According to DFT (PBEsol), InScZnO4 (#160) has a volume of 12.5 Å³ per atom.
According to hybrid DFT (HSE06), a sheet of ZrSnS4 has a calculated band gap of 1.14 eV.
At the DFT (PBE) level, Hf3N2 (#160) (ε_biax = +1.5% in the (0001) plane, all other strains zero) shows a mean distance to the nearest neighbour of 2.266 Å, a shortest distance from Hf to its first shell of neighbours of 2.247 Å and a longest distance from Hf to its first shell of neighbours of 2.343 Å.
According to vdW-DF, Na3LiI4 (P-43m) has a bulk modulus of 12 GPa.